First-principles data

According to RPBE, a two-dimensional (2D) nanosheet of Bi1 Sb1 Sn1 Te4 (space group R3m) (2 ML) (remark: doubtful) has an ionization potential of 4.51 eV.
At the HSE06@PBE level, the (100) surface plane of ordered InSe$_{0.5}$S$_{0.5}$ (space group Pmn2$_1$) (4.1 Å thick film) shows an ionization potential of 6.09 eV.
According to PBEsol, the (010) surface plane of Al2 As2 In3 P3 (space group Cm) (4.1 Å thick film) has an ionization potential of 5.51 eV.
At the r2SCAN level, the (11$\bar{2}$0) surface plane of Al1 O3 Y1 (space group R$\bar{3}$c) (8.0 Å thick film) shows an ionization potential of 6.72 eV.
At the LDA level, a sheet of SnSO4 (space group Pnma) (2 layers) shows an ionization potential of 8.38 eV.
According to r2SCAN, the (010) surface of Al2GeSiO7 (space group Cm) (11.8 Å film) has an ionization potential of 7.38 eV.
At the MS2 level, the (110) surface of chalcopyrite CuGaSe2 (space group I-42d) (4.0 Å film) shows an ionization potential of 5.62 eV.
Experimentally, SiO2 (amorphous) has an ionisation energy of 9.4 eV. According to PBE, the (100) surface plane of stishovite (SiO$_2$) (10.5 Å thick film) has an ionization potential of 8.60 eV.
According to vdW-DF-cx, the (010) surface plane of ordered Hf$_{0.5}$Ti$_{0.5}$O$_2$ (space group Pc) (15.0 Å thick film) has an ionization potential of 7.36 eV.
At the PBE level, the (11$\bar{2}$0) surface plane of ordered In$_{0.5}$Ga$_{0.5}$Sb (space group P3m1) (9.1 Å thick film) shows an ionization potential of 4.76 eV.
According to PBE, a sheet of Ti2Se3S has an ionization potential of 6.15 eV.
According to HSE06@PBE, the (11-20) surface of CuPt-ordered GaAlAs2 (space group R3m) (8.0 Å film) has an ionization potential of 5.52 eV.